Simulation summary

r2SCAN predicts that a Ga atom (neighbours O at 1.90, 1.98, 2.00 and 2.04 Å; H at 1.57 Å; nearest metal Ga at 2.89 Å; 1.57 Å from the defect) at interstitial H (charge -1; as H on metal; nearest metals Ga at 1.6 Å, Ga at 2.5 Å, Ga at 2.9 Å, Ga at 3.0 Å and Ga at 3.2 Å) in amorphous Ga-Zn oxide (Ga:Zn = 2:1) (remark: not checked against measurements; a learned potential made the glass; usually not the lowest form at this charge; without the cell's charged background, about 0.2 eV higher per unit of positive charge; with the core hole its sign may differ) has an initial-state Ga 1s binding-energy shift (relative to its element's mean in the defect-free film) of -0.10 eV and an initial-state Ga 1s binding-energy shift (relative to the same atom without the defect) of -0.79 eV.